DFT results

Crystal, Space group, System, Method, Remark, Result
Nb2AsP, #1, "neutral antisite phosphorus on the niobium sublattice (site 1 of 4), 24-atom supercell", r2SCAN, "doubtful: the moment doesn't fit the electron count, so bands are partly filled on this k-mesh", calculated gap between filled and empty levels 0.000 eV
BaAgP(11-20) surface, #194, 8.9 Å slab, HSE06, -, mean distance to the nearest neighbour 2.729 Å; distance between the film's outermost nuclei 6.721 Å; shortest distance between two atoms 2.447 Å
TiPt(110) surface, #123, 13.8 Å slab, r2SCAN+SOC, -, work function 4.32 eV
BaZnAl3, -, "(100) slab, thickness ≈ 13 Å, Cd substituted for the outermost Zn", optB88-vdW, doubtful, density of states within about 0.2 eV of the Fermi level 0.436 states/eV per atom
NbTi2Si2C5, #156, "neutral antisite carbon on the silicon sublattice (site 1 of 2), 30-atom supercell", vdW-DF2, -, density of states within about 0.4 eV of the Fermi level 0.295 states/eV per atom
SrCuZnGe2(100) surface, #129, 8.6 Å slab, PBEsol, doubtful, density of states within about 0.2 eV of the Fermi level 0.479 states/eV per atom
RuPt5, #123, -, r2SCAN, -, density of states within about 0.2 eV of the Fermi level 1.327 states/eV per atom
Mg2Rh3In(100) surface, #65, 11.0 Å slab, PBEsol, -, density of states within about 0.2 eV of the Fermi level 0.532 states/eV per atom
BiSb2Au3F18, Immm, -, HSE06, -, calculated band gap 0.00 eV
PtTe5, #65, -, PBEsol, -, volume 28.9 Å³ per atom
L12 NbRu3, #221, "palladium atom occupying a niobium lattice site, 1 out of 8", r2SCAN+rVV10, doubtful, substitution energy 2.00 eV
Pt3SeTe5, #157, "neutral tellurium vacancy (site 2 of 2), 27-atom cell, μi = μi(pure element)", HSE06, doubtful: it includes the strain energy of another functional's geometry, formation energy 1.65 eV
VAlO3(001) surface, #11, 14.0 Å slab, r2SCAN+D3(BJ)-ATM, not the ground state; doubtful: it includes the strain energy of another functional's geometry, surface energy 0.81 J/m²
LiVSe2, #160, "tin atom occupying a vanadium lattice site, 1 out of 7", r2SCAN+rVV10, doubtful: it includes the strain energy of another functional's geometry, substitution energy 1.38 eV
stannite-type CuZn2InS4, -, "cadmium atom occupying a zinc lattice site, doped with 6.25% cadmium", HSE06, -, calculated widest gap near the Fermi level 2.019 eV; calculated gap between filled and empty levels 2.019 eV
Ca3La5Se8, R-3m, "neutral Ca-on-Se antisite (next to 3 Ca and 3 La), 32-atom cell", OFR2, -, density of states within about 0.4 eV of the Fermi level 0.521 states/eV per atom
SnGeSi4(100) surface, #119, "hydrogen-terminated film, 6.0 Å thick", PBEsol, -, ionization potential 4.53 eV
TiPt2SSe5, #156, "iodine atom occupying a sulfur lattice site, 1 out of 4", HSE06+D3(BJ), -, density of states within about 0.4 eV of the Fermi level 0.297 states/eV per atom
MgScGa(10-10) surface, #189, 18.1 Å slab, r2SCAN, -, surface energy 1.47 J/m²
Pu2Pt2In(100) surface, #127, 7.6 Å slab, optB86b-vdW, not the ground state, net magnetic moment 2.15 μB per atom
AgSnSb(110) surface, #216, 9.5 Å slab, LDA, -, work function 4.72 eV
Ga2AlN2As, #44, -, r2SCAN+D4, -, density of states within about 0.4 eV of the Fermi level 0.077 states/eV per atom
2H-TaS2, P63/mmc, "La substituting for Ta, 1 in 8", rev-vdW-DF2, "doubtful: the cells may differ in a second way, such as a distortion that only some of them made, so their differences needn't come from the stated change", density of states within about 0.4 eV of the Fermi level 0.546 states/eV per atom
Mg4Y3Cu2, -, "(001) slab, ~8 Å thick, indexed on the ordered crystal's axes, outermost Y replaced by Lu", PBEsol, -, mean distance to the nearest neighbour 2.805 Å; height between the outermost atoms 5.277 Å; distance from a replaced site to the nearest atom of the rest of the film 2.663 Å
Y2CoSi2(010) surface, #12, 4.1 Å slab, r2SCAN, -, mean distance to the nearest neighbour 2.495 Å; distance between the film's outermost nuclei 2.428 Å; shortest distance between two atoms 2.263 Å
CsMg2Cd2As3, #115, "potassium atom occupying a cesium lattice site, 1 out of 4", PBEsol0, -, calculated widest gap near the Fermi level 1.863 eV; calculated gap between filled and empty levels 1.863 eV
hexagonal lanthanum oxide, #164, "neutral lithium interstitial, 30-atom supercell", PBEsol, -, net spin moment of the cell 1 μB; largest spin moment on one atom 0.061 μB
Be4CoAl, #216, "palladium atom occupying a cobalt lattice site, 1 out of 8", r2SCAN, -, substitution energy -0.17 eV
Zn2MnPN4, #42, "silicon atom occupying a phosphorus lattice site, 1 out of 4", PBEsol+DMFT, -, largest lasting moment of a d shell in the paramagnet 3.945 μB; largest instantaneous moment of a d shell 4.052 μB
SrPd2InSn, #129, -, r2SCAN, -, density of states within about 0.2 eV of the Fermi level 0.530 states/eV per atom; elastic constant C11 106.5 GPa; elastic constant C12 45.71 GPa; elastic constant C13 75.99 GPa; elastic constant C33 95.83 GPa; elastic constant C44 -22.10 GPa
LaHfGe3, P63/mmc, -, PET-MAD-S 1.6 (machine-learned potential), -, shear modulus (Hill average) 52.40 GPa; Young's modulus (Hill average) 130.9 GPa; elastic constant C11 177.5 GPa; elastic constant C12 57.38 GPa; elastic constant C13 44.24 GPa; elastic constant C33 142.4 GPa
ZrSeTe, Cm, "As substituting for Te (site 1 of 4), 1 in 12", HSE06+D3(BJ), -, density of states within about 0.4 eV of the Fermi level 0.126 states/eV per atom